First-principles data

Formula  Case  Method  Remark  Result
substitutional C on the B site next to V_N in suspended monolayer h-BN  -  hybrid DFT (HSE06)  such sites, shapes and spins missed their lab check  net magnetic moment from spin at q = +2 0.0 μ_B; nearest-neighbour C–N distance in charge state +2 1.34 Å; net atomic charge of C from Bader analysis, charge state +2 0.92 e; net magnetic moment from spin at q = +1 1 μ_B; nearest-neighbour C–N distance in charge state +1 1.32 Å; net atomic charge of C from Bader analysis, charge state +1 1.21 e
H_i at the SiO2/GaN interface for both polarities of GaN  N-face (000-1) GaN against a-SiO2, interface 2, 3.9 Å into the amorphous side, neighbours 1 O (charge +1) or 1 Ga (charge -1)  hybrid DFT (HSE06)  one site in one model  total spin magnetization in charge state -1 0.00 μ_B; d(H–Ga), shortest bond of the H atom, q = -1 1.542 Å; intrinsic atomic orbital charge, H atom, q = -1 -0.17 e
free-standing 2H-MoTe2 monolayer with P at the Mo site  -  hybrid DFT (HSE06)  may be a broken-symmetry spin state; such sites, shapes and spins missed their lab check  net magnetic moment from spin at q = 0 1 μ_B; net magnetic moment from spin at q = -1 0.0 μ_B; net magnetic moment from spin at q = -2 1 μ_B
free-standing 2H-MoS2 monolayer with Cu at the Mo site  -  hybrid DFT (HSE06)  the spin is unsure; such sites, shapes and spins missed their lab check  net magnetic moment from spin at q = +1 2 μ_B
interstitial C atom close to the interface between SiO2 and 4H-SiC(11-20)  0.9 Å into the amorphous SiO2 from interface 1, bonded to 1 C + 1 O at charge +2, bonded to 1 O at charge -2  hybrid DFT (HSE06)  one site in one model; the defect moves or rebonds away from this site; its depth differs with its charge  total spin magnetization in charge state -2 0.00 μ_B; d(C–O), shortest bond of the C atom, q = -2 1.124 Å; intrinsic atomic orbital charge, C atom, q = -2 0.21 e
O-vacancy defect near the interface of an amorphous HfO2 film on amorphous In2O3  within a-HfO2, 5.5 Å beyond interface 2, first shell of 4 Hf  hybrid DFT (HSE06)  one site in one model  total spin magnetization in charge state +2 0.00 μ_B; shortest Hf–Hf internuclear distance across the vacancy with defect charge q = +2 3.67 Å
C in place of O with additional H near the interface of amorphous SiO2 atop amorphous InGaZnO4 in model 2  1.7 Å into the a-SiO2 from interface 1  hybrid DFT (HSE06)  one site in one model; the passivant doesn't stay bonded at the defect  total spin magnetization in charge state +4 1 μ_B; largest Hirshfeld atomic magnetic moment, on Si, in charge state +4 0.45 μ_B
N vacancy close to the GaN(0001)/Al2O3 interface  d = 4.1 Å from interface 1 into GaN, (0001) Ga-face of GaN abutting Al2O3, NN: 4 Ga  hybrid DFT (HSE06)  one site in one model  total spin magnetization in charge state +1 0.00 μ_B; shortest Ga–Ga internuclear distance across the vacancy with defect charge q = +1 3.21 Å
near-interfacial V_O defect with one N atom added, a-Al2O3 on a-InGaZn4O7  0.7 Å into the a-Al2O3 from interface 1  hybrid DFT (HSE06)  one site in one model  total spin magnetization in charge state -1 0.00 μ_B; d(N–Al), shortest bond of the N atom, q = -1 1.781 Å; intrinsic atomic orbital charge, N atom, q = -1 -1.29 e
an adatom of Al on free-standing monolayer GaS  -  hybrid DFT (HSE06)  such sites, shapes and spins missed their lab check  net magnetic moment from spin at q = -1 0.0 μ_B; nearest-neighbour Al–S distance in charge state -1 2.48 Å; vertical height of Al above the outermost atomic layer of the monolayer, charge state -1 1.98 Å; net atomic charge of Al from Bader analysis, charge state -1 0.85 e
interstitial H near the interface of Al2O3 on As-terminated In0.5Ga0.5As(001)  1.6 Å into the In0.5Ga0.5As from interface 2, the lower As-terminated (001) face of In0.5Ga0.5As against Al2O3, bonded to 1 As at charge +1, bonded to 1 As at charge -1  hybrid DFT (HSE06)  one site in one model  total spin magnetization in charge state -1 0.00 μ_B; d(H–As), shortest bond of the H atom, q = -1 1.509 Å; intrinsic atomic orbital charge, H atom, q = -1 0.00 e
cobalt ad-atom on a single freestanding sheet of 2H-phase MoSe2  -  hybrid DFT (HSE06)  the spin is unsure; such sites, shapes and spins missed their lab check  net magnetic moment from spin at q = 0 3 μ_B
one additional Na atom in an amorphous SiOₓ network with x = 1.5  q = +1, mean over supercells  DFT (r2SCAN)  the glass is a bond-switching model  total magnetic moment at the transition state of migration 0 μ_B; nearest-neighbour distance of Na at the migration saddle point 2.23 Å; network deformation energy of the glass in the activated state of the diffusion hop 0.45 eV
O-vacancy defect near the interface of an amorphous HfO2 film on amorphous InGaZn4O7  3.1 Å deep in the a-HfO2 layer measured from interface 2, bonded to 3 Hf and 1 Zn  hybrid DFT (HSE06)  one site in one model  total spin magnetization in charge state +2 0.00 μ_B; shortest Zn–Hf separation across the vacancy, charge state +2 3.24 Å
near-interfacial H_i defect in an a-Al2O3/a-InGa3Zn2O8 stack  0.9 Å from interface 1 in a-InGa3Zn2O8, bonded to 1 O for q = +1 and to 1 Ga + 1 Zn for q = -1  hybrid DFT (HSE06)  one site in one model; its depth differs with its charge  total spin magnetization in charge state -1 0.00 μ_B; d(H–Ga), shortest bond of the H atom, q = -1 1.773 Å; intrinsic atomic orbital charge, H atom, q = -1 -0.31 e
one F atom on free-standing monolayer h-BN with a divacancy  as landed  rev-vdW-DF2 on r²SCAN+rVV10 geometries  bonds of the sheet break open  total spin magnetic moment 1 μ_B